First-principles data

formula & space group & functional & remark & energy of formation [eV/atom] \\
\hline
Zr2OsCo & R-3m & PBEsol & not the ground state & -0.4 \\
Fe5PdNi6 & Immm & SevenNet-l3i5 (machine-learned potential) & - & -0.1 \\
ZnS2O7 & P-1 & AM05 & doubtful: it includes the strain energy of another functional's geometry & -1.2 \\
Zn4S2SeTe & I-42m & PET-MAD-S 1.6 (machine-learned potential) & - & -0.8 \\
TlGeS3 & P-31m & vdW-DF3-opt2 & - & -0.3 \\
Sr$_2$ScNbO$_6$ & P4/mcc & r2SCAN & - & -3.4 \\
Cd2GeSe4 & Aem2 & PET-OMAD-S (machine-learned potential) & - & -0.4 \\
SbAs & C2/c & HSE06+D3(BJ) & doubtful: it includes the strain energy of another functional's geometry & 0.0 \\